First-principles data

1. (1 1 0) CuAu-type NiPt surface, 9.5 Å thick: DFT-PBEsol magnetic moment per atom 0.5 μB per atom
2. (0 1 0) TiNb₂N₃ surface (#63), 7.6 Å thick: PET-OMat-S (machine-learned potential) surface formation energy 1.7 J/m^2
3. ordered Sn₀.₂Si₀.₈C (#156): DFT-PBE unit-cell edge length a 3.194 Å, lattice parameter c 13.16 Å
4. (0 1 0) HfTa₂ZrNbC₅ surface (#44), 4.5 Å thick: DFT-r2SCAN WF 3.2 eV
5. AgCuIn4 (I422): r²SCAN+D4 formation enthalpy 0.0 eV/atom
6. LuOs2Si2 (I4/mmm), (100) surface, 8.2 Å film: DFT-PBEsol DOS near EF (about ±0.2 eV) 0.851 states/eV per atom
7. TiMoCoAl₅ (#123), substitutional scandium on the molybdenum site, site fraction 1/4: DFT-PBEsol DOS near EF (about ±0.4 eV) 0.656 states/eV per atom, DOS spin polarization near EF 5.40 %, M_tot per cell 1.347 μB, maximum site-projected spin moment 0.922 μB
8. Ag₂Na₂Cl₃Br (#25), neutral sodium-on-silver antisite defect (next to 6 Cl), +2.4% biaxial strain in the (001) plane of the ordered structure, 32-atom supercell: DFT (LDA) calculated maximum bandgap in the neighbourhood of the Fermi energy 1.907 eV, calculated energy separation between the highest filled and lowest empty states 1.907 eV